Calculated properties

| compound | space group | system | method | valence band maximum below the vacuum level [eV] |
|---|---|---|---|---|
| CuBSeS(011) surface | #24 | terminated by S over B, from the bulk band edges | r2SCAN meta-GGA | 5.5 |
| C2H7FeO8P(010) surface | #14 | terminated by H over O, from the bulk band edges | HSE06 hybrid DFT | 5.3 |
| Hg2CdSeS2(110) surface | #36 | terminated by Hg2S2 over HgCdSeS, from the bulk band edges | HSE06 hybrid DFT | 5.5 |
| Cd3ZnS4(110) surface | #215 | terminated by CdZnS2 over S, from the bulk band edges | r2SCAN meta-GGA | 6.4 |
| nickel pyrovanadate(001) surface | #14 | terminated by O (out of NiVO) over half a layer of O, NiV (out of NiVO) and O, from the bulk band edges | r2SCAN+U | 8.2 |
| orthorhombic perovskite copper(II) selenite(110) surface | - | terminated by O over Se, O, O and 2 Cu, from the bulk band edges | r2SCAN meta-GGA | 6.7 |
| BaGa4O7(10-11) surface | #176 | terminated by O over O and Ga, from the bulk band edges | r2SCAN meta-GGA | 6.8 |
| thallous carbonate(201) surface | #12 | terminated by Tl over O, from the bulk band edges | r2SCAN+rVV10 | 5.6 |
| Ba3Cr2WO9 | P63/mmc | (11-20) surface, ending in 2 O over O, from the bulk band edges | r2SCAN+U | 5.3 |
| Y4Si2O7S3(101) surface | #141 | terminated by half a layer of S over Si, from the bulk band edges | r2SCAN meta-GGA | 5.8 |
| AuScO2(11-20) surface | #166 | terminated by AuScO2 over AuScO2, from the bulk band edges | r2SCAN meta-GGA | 4.4 |
| orthorhombic lanthanum orthoferrite(001) surface | - | terminated by 2 O over O, from the bulk band edges | HSE06 hybrid DFT | 6.3 |
| Zr2FePdBi2 | I-42d | (001) surface, ending in FePd over Zr2Bi2, from the bulk band edges | HSE06 hybrid DFT | 4.4 |
| MgHgSe2(11-20) surface | #160 | terminated by MgHgSe2 over MgHgSe2, from the bulk band edges | HSE06 hybrid DFT | 6.0 |
| SrAu2SiSe4(001) surface | #23 | terminated by 2 Se over SrAu2Si, from the bulk band edges | r2SCAN+rVV10 | 5.4 |
| Ni(BF4)F | C2/c | (100) surface, ending in F over NiBF3, from the bulk band edges | r2SCAN+U | 8.5 |
| MoSeS | P-3m1 | (0001) surface, ending in Se over Mo, from the bulk band edges | r2SCAN+rVV10 | 4.8 |
| MgGa2F6 | C2/c | (010) surface, ending in 2 F over 2 F and Mg, from the bulk band edges | HSE06 hybrid DFT | 8.6 |
| NiSc7Cl12 | R-3 | (11-20) surface, ending in Cl over Cl and Cl, from the bulk band edges | HSE06 hybrid DFT | 4.2 |
| La2AgP2O(40-3) surface | #12 | terminated by P over O, from the bulk band edges | HSE06 hybrid DFT | 3.9 |
| BaCu3InS4(100) surface | #40 | terminated by half a layer of Ba over S, from the bulk band edges | HSE06 hybrid DFT | 3.9 |
| CaAl2Se2S2(001) surface | #66 | terminated by half a layer of Ca over Se, from the bulk band edges | HSE06 hybrid DFT | 5.3 |
| Ca5P8(010) surface | #12 | terminated by Ca over Ca and 2 P, from the bulk band edges | HSE06 hybrid DFT | 3.9 |
| dicalcium magnesium disilicate(100) surface | #113 | terminated by O over Ca, from the bulk band edges | HSE06 hybrid DFT | 8.5 |
| BeZnSi2As4(101) surface | #82 | terminated by half a layer of As over Be, from the bulk band edges | r2SCAN meta-GGA | 5.3 |
| C13H10CdFNO5 | P-1 | (011) surface, ending in H over CH2, from the bulk band edges | HSE06 hybrid DFT | 7.0 |
| PSe(100) surface | #14 | terminated by Se over PSe, from the bulk band edges | r2SCAN+rVV10 | 5.7 |
| GaAl3P4(110) surface | #215 | terminated by GaAlP2 over Al2P2, from the bulk band edges | HSE06 hybrid DFT | 6.2 |
| MnIn2Zr2S6 | C2/m | (001) surface, ending in half a plane of In over 3 S, from the bulk band edges | r2SCAN meta-GGA | 4.4 |
| SrCoF5(110) surface | #15 | terminated by F over F and Sr, from the bulk band edges | r2SCAN+U | 8.6 |
| BaAl2Se4(100) surface | #125 | terminated by 2 Se over BaAl2, from the bulk band edges | r2SCAN+rVV10 | 6.4 |
| Sc2Te5O13 | P-1 | (021) surface, ending in 2 O over Sc2Te3O7, from the bulk band edges | HSE06 hybrid DFT | 7.0 |